Simulation summary

A C substitutional on O (CO) in monoclinic hafnium dioxide [#14] (on the O site with 3 Hf neighbours at a mean 2.08 Å, net spin 0 μB at charge +6 and 1 μB at charge +5) was studied in HISS (remark: it has rearranged away from the named sites; one charge is never the lowest (negative U); an unsure charge correction; such values missed their lab check), where its reorganisation energy λ for q = +6, starting at the q = +5 equilibrium geometry equals 2.34 eV, its electron–phonon coupling strength (Huang–Rhys factor) in charge state +6, from the geometry of charge state +5 equals 56, its ħΩ (charge +6, +6/+5 configuration coordinate) equals 39 meV, its reorganisation energy λ for q = +5, starting at the q = +6 equilibrium geometry equals 1.85 eV, its electron–phonon coupling strength (Huang–Rhys factor) in charge state +5, from the geometry of charge state +6 equals 40 and its ħΩ (charge +5, +6/+5 configuration coordinate) equals 43 meV.
A F substitutional on C (FC) in 4H-carborundum (on the quasi-cubic site of C, net spin 0 μB at charge +1 and 1 μB at charge 0) was studied in DD-r²SCAN (remark: such values missed their lab check), where its reorganisation energy λ for q = +1, starting at the q = 0 equilibrium geometry equals 0.87 eV, its electron–phonon coupling strength (Huang–Rhys factor) in charge state +1, from the geometry of charge state 0 equals 15, its ħΩ (charge +1, +1/0 configuration coordinate) equals 53 meV, its ħΩ (charge 0, +1/0 configuration coordinate) equals 38 meV and its FWHM at 0 K of the luminescence from hole capture by a centre of charge 0 equals 0.45 eV.